Calculated properties

We ran DFT (PBE) on Ga-site Ti (Ti_Ga) in Ag2InGaTe4 [I-4, #82] (site fraction 1/5) (remark: doubtful: it includes the strain energy of another functional's geometry) and found that its substitutional energy is 0.03 eV.

When Be-site B (B_Be) in NaBeAs [P6_3/mmc, #194] (site fraction 1/8) is calculated with DFT (r2SCAN), the substitutional energy is 2.04 eV.

We ran DFT (r2SCAN) on Si substituting for P in Li3PS4 [Fmm2] (under -0.75% of biaxial strain in the (110) plane (on the ordered crystal's own axes), 1 in 4) (remark: doubtful: it includes the strain energy of another functional's geometry) and found that its substitutional energy is 0.18 eV.

We ran PBE+D3 on Cd substituting for Al (site 1 of 2) in Ga2AlSb3 [P3m1] (1 in 6) (remark: doubtful: it includes the strain energy of another functional's geometry) and found that its substitutional energy is 0.73 eV.

When Al substituting for Ge in GeSi11 [P3m1] (1 in 4) is calculated with DFT (PBE) (remark: doubtful: it includes the strain energy of another functional's geometry), the substitutional energy is 0.58 eV.

When Ga-site Pb (Pb_Ga) (site 1 of 3) in InGa3N4 [P3m1, #156] (site fraction 1/12) is calculated with vdW-DF-cx (remark: doubtful: it includes the strain energy of another functional's geometry), the substitutional energy is 3.72 eV.

We ran PET-OMat-S (machine-learned potential) on Sn-site Ga (Ga_Sn) (next to 4 S and 2 Se) in Sn2S3Se [Ima2, #46] (site fraction 1/8) and found that its substitutional energy is 0.43 eV.

When Mg-site Au (Au_Mg) (next to 8 Mg) in CaMg3 [Fm-3m, #225] (site fraction 1/24) is calculated with DFT (r2SCAN), the substitutional energy is -0.78 eV.

We ran DFT (r2SCAN) on Sn-site vanadium in CdSnTe3 [R3m, #160] (site fraction 1/7) (remark: doubtful: it includes the strain energy of another functional's geometry) and found that its substitutional energy is -0.73 eV.

When Ge-site Si (Si_Ge) in Li2GeO3 [Cmc2_1, #36] (site fraction 1/6) is calculated with DFT (r2SCAN), the substitutional energy is -3.57 eV.

When W-site vanadium in WMoO6 [Pm, #6] (site fraction 1/4) is calculated with DFT (r2SCAN) (remark: doubtful: it includes the strain energy of another functional's geometry), the substitutional energy is 1.82 eV.

When Mg-site Cu (Cu_Mg) (11-fold site) in Mg3Au [P6_3/mmc, #194] (biaxial ε∥ = -0.8% on (0001), doping level 1/24) is calculated with PET-OMAD-S (machine-learned potential), the substitutional energy is 0.23 eV.

We ran DFT (PBEsol) on Y-site Zr (Zr_Y) in MgYAg [P31m, #157] (site fraction 1/9) and found that its substitutional energy is 0.97 eV.

We ran LAK on Bi substituting for Ge in Si2CGe [P3m1] (1 in 9) (remark: doubtful: it includes the strain energy of another functional's geometry) and found that its substitutional energy is 3.34 eV.

We ran PBE+D3(BJ) on Zn substituting for Al (site 5 of 6) in Al2AsP [P3m1] (1 in 18) (remark: doubtful: it includes the strain energy of another functional's geometry) and found that its substitutional energy is 1.24 eV.

When W-site Sb (Sb_W) in WMoS4 [P-6m2, #187] (site fraction 1/4) is calculated with optB88-vdW (remark: doubtful: it includes the strain energy of another functional's geometry), the substitutional energy is 5.45 eV.